{"compound": "Na₄SiCN₄", "space_group": "C2/m, monoclinic", "method": "PET-OMat-S (machine-learned potential)", "remark": "doubtful: the cell isn't fully relaxed", "enthalpy of formation [eV per atom]": -0.34}
{"compound": "TiAuAl", "space_group": "I4mm, tetragonal", "method": "hybrid DFT (HSE06)", "remark": "doubtful: it includes the strain energy of another functional's geometry", "enthalpy of formation [eV per atom]": -0.45}
{"compound": "K₂AgSb", "space_group": "Cmcm, orthorhombic", "method": "DFT-PBEsol", "enthalpy of formation [eV per atom]": -0.38}
{"compound": "HfNbAsP", "space_group": "P6₃mc, hexagonal", "method": "MS2", "enthalpy of formation [eV per atom]": -0.96}
{"compound": "Pt3Cd2", "space_group": "P-3m1", "method": "DFT (r2SCAN)", "enthalpy of formation [eV per atom]": -0.18}
{"compound": "In3Al2N3As2", "space_group": "R3m", "method": "DFT-PBEsol", "enthalpy of formation [eV per atom]": -0.11}
{"compound": "CGe₂Si₅", "space_group": "P3m1, trigonal", "method": "PET-OMat-S (machine-learned potential)", "enthalpy of formation [eV per atom]": 0.29}
{"compound": "AgCd₂GaO₄", "space_group": "Pmn2₁, orthorhombic", "method": "hybrid DFT (HSE06)", "enthalpy of formation [eV per atom]": -1.14}
{"compound": "GaIn₂SbTe₆", "space_group": "Pm, monoclinic", "method": "DFT (r2SCAN)", "remark": "doubtful: it includes the strain energy of another functional's geometry", "enthalpy of formation [eV per atom]": -0.27}
{"compound": "AlB₃N₄", "space_group": "P4̄m2, tetragonal", "method": "mBEEF", "enthalpy of formation [eV per atom]": -1.15}
{"compound": "LaScSi", "space_group": "I4/mmm, tetragonal", "method": "DFT (r2SCAN)", "enthalpy of formation [eV per atom]": -0.69}
{"compound": "TiNbZn₆", "space_group": "P4/mmm, tetragonal", "method": "PET-OMat-S (machine-learned potential)", "enthalpy of formation [eV per atom]": -0.19}
{"compound": "Hf₃S₃SeTe₂", "space_group": "P31m, trigonal", "method": "rVV10", "enthalpy of formation [eV per atom]": -1.30}
{"compound": "TiVGe", "space_group": "Pmm2", "method": "DFT (r2SCAN)", "enthalpy of formation [eV per atom]": -0.49}
{"compound": "ZnPbSn2Te4", "space_group": "P2/m", "method": "DFT (r2SCAN)", "enthalpy of formation [eV per atom]": -0.27}
{"compound": "chalcopyrite CuBSe₂", "space_group": "I4̄2d, tetragonal", "method": "MACE-MPA-0 (machine-learned potential)", "enthalpy of formation [eV per atom]": -0.13}
{"compound": "YAlIn₂N₄", "space_group": "P4̄2m, tetragonal", "method": "DFT (r2SCAN)", "enthalpy of formation [eV per atom]": -0.78}
{"compound": "CsMnAs", "space_group": "P4/nmm, tetragonal", "method": "r²SCAN+D3(BJ)", "remark": "not the ground state; doubtful: it relaxed to a cell whose proportions differ from the given one's by over 8%", "enthalpy of formation [eV per atom]": -0.55}
{"compound": "YIrP₂", "space_group": "I4̄m2, tetragonal", "method": "RPA@r²SCAN", "remark": "doubtful: it includes the strain energy of another functional's geometry", "enthalpy of formation [eV per atom]": -1.00}
{"compound": "RuNi2AgAl4", "space_group": "P4/mmm", "method": "DFT (r2SCAN)", "enthalpy of formation [eV per atom]": -0.49}
{"compound": "B5P2AsBiSb", "space_group": "P1", "method": "DFT (r2SCAN)", "enthalpy of formation [eV per atom]": 0.08}
{"compound": "MgAgO₂", "space_group": "Cmmm, orthorhombic", "method": "SCAN", "remark": "doubtful: it includes the strain energy of another functional's geometry", "enthalpy of formation [eV per atom]": -1.50}
{"compound": "Hf₂CN₄", "space_group": "P3̄m1, trigonal", "method": "DFT-PBEsol", "enthalpy of formation [eV per atom]": -1.26}
{"compound": "CoBiS", "space_group": "Pmn21", "method": "DFT-PBEsol", "enthalpy of formation [eV per atom]": -0.29}